HSE06 run on tetragonal TlCu3S2 (P-42m) finished: net magnetization = 0.0 μB per atom
r²SCAN run on cubic K2LiCuF6 (Fm-3m) finished: net magnetization = 0.0 μB per atom
r2SCAN+U run on orthorhombic Na4Fe3O8 (P212121) finished: net magnetization = 0.0 μB per atom
r²SCAN run on trigonal Al2TeO6 (P-31m) finished: formation enthalpy = -2.3 eV per atom
PBE run on monoclinic Rb2WSe4 (C2/m) finished: formation enthalpy = -0.8 eV per atom
r2SCAN+U run on monoclinic Y3Fe5O12 (C2) finished: crystal density = 4.93 g/cm³, decomposition energy ΔEd (compound minus competing phases) = 197 meV/atom [expt.: Y3Fe5O12 (garnet, Ia-3d): density = 5.151 g/cm³ (ceramic, low-porosity sintered material)]
r²SCAN run on monoclinic Na3SbF6 (C2/m) finished: net magnetization = 0.0 μB per atom
r²SCAN run on triclinic KAu(IO3)4 (P1) finished: V/N = 17 Å^3/atom
r2SCAN+rVV10 run on trigonal Bi2GaTe3Cl3 (P31m) finished: net magnetization = 0.0 μB per atom
r2SCAN+rVV10 run on MgSn2Cl6 (R-3) finished: crystal density = 3.30 g/cm³, cohesive energy of the solid = 3.37 eV per atom
r²SCAN run on orthorhombic CsPbBiF6 (Ima2) finished: computed band gap = 4.2 eV
r2SCANh run on orthorhombic CdB2O4 (Pca21) finished: computed minimum direct band gap = 4.93 eV, crystal density = 4.43 g/cm³
r²SCAN run on cubic Mg2ReH6 (Fm-3m) finished: crystal density = 5.18 g/cm³, decomposition energy ΔEd (compound minus competing phases) = 104 meV/atom, cohesive energy of the solid = 2.93 eV per atom, DOS at the Fermi level = 0.26 per eV per atom
r²SCAN run on ilmenite-type CaPbO3 (R-3) finished: bulk modulus B = 117 GPa
HSE06 run on TlF3 (Pnma) finished: computed minimum direct band gap = 3.37 eV
r2SCAN's harmonic phonons, and in part a learned potential's expansion of a structure that it relaxed and DFT didn't run on KNaS2 (P63/mmc) finished: zero-point renormalization of the band gap (r2SCAN phonons) = -219 meV, band-gap shift ΔEg at 300 K from the static-lattice value, using r2SCAN phonons = -331 meV, rate of band-gap change with temperature around 300 K, using r2SCAN lattice dynamics = -0.670 meV/K
r²SCAN run on orthorhombic LaGaOSe2 (Pca21) finished: net magnetization = 0.0 μB per atom
r²SCAN run on cubic PbReO3 (Fd-3m) finished: oxygen p-band centre (occupied states only) = -5.40 eV
rev-vdW-DF2 run on triclinic SCl8 (P1) finished: decomposition energy ΔEd (compound minus competing phases) = 23 meV/atom
r²SCAN run on LaMnCuSi2 (I-4m2) finished: maximum on-site magnetic moment = 3.56 μB, Js = 0.51 T, magnitude of the spin polarisation P at the Fermi energy = 32 %, energetic preference for ferromagnetism over the lowest-lying alternative ordering = 50 meV per magnetic atom
r²SCAN run on tetragonal MgIn2SnSb4 (I-4) finished: formation enthalpy = -0.2 eV per atom
r2SCAN+rVV10 run on AlSiO(OH)5 (P1) finished: computed band gap = 6.2 eV
r2SCANh run on cubic KMoO3 (Pm-3m) finished: computed band gap = 0.0 eV
r²SCAN run on tetragonal LiNbVF6 (P42nm) finished: V/N = 12 Å^3/atom